First-principles data

HSE06@PBE predicts that ZnAl2SiO6 [P-3m1] has a calculated direct band gap of 2.587 eV.
PET-OMAD-S (machine-learned potential) predicts that InSc2YN4 [Cccm] has a compression modulus of 181 GPa.
DFT (LDA) gives NbReS2Se2 [Cm] (remark: doubtful: it includes the strain energy of another functional's geometry) an enthalpy of formation of -0.9 eV per atom.
PET-OMat-S (machine-learned potential) gives Sn6Ni3Co3Mg [Cmm2] (-1.6% biaxial strain in the (001) plane) a cell volume per atom of 16 Å^3/atom.
PET-MAD-S 1.6 (machine-learned potential) predicts that ordered Si1.5Ge0.5C [I-4m2] (remark: without LO-TO splitting) has a highest Γ-point phonon frequency of 768 cm⁻¹.
DFT (PBEsol) gives GeSi3 [R3m] a lattice parameter along the a axis of 3.879 Å, a c-axis lattice parameter of 19.00 Å, a D_calc of 3.156 g/cm^3 and a mean NN distance of 2.362 Å.
As measured, BaB6 (Pm-3m) has a Young's modulus of 385 GPa (298 K). DFT (PBEsol) predicts that barium hexaboride (BaB6) [Pm-3m] has a shear modulus (VRH average) of 134.1 GPa, a polycrystalline Young's modulus (Hill) of 310.4 GPa, an elastic stiffness c11 of 398.1 GPa, an elastic stiffness c12 of 27.49 GPa, an elastic stiffness c44 of 107.8 GPa and a ν_VRH of 0.157.
DFT (PBE) predicts that GaAl5Sb6 [P31m] has an elastic stiffness c33 of 104.2 GPa, an elastic stiffness c44 of 23.20 GPa, a ν_VRH of 0.255, an empirically predicted hardness HV of 4.303 GPa, a polycrystalline longitudinal sound velocity of 4.489 km/s and a transverse wave speed cT in a polycrystalline solid of 2.575 km/s.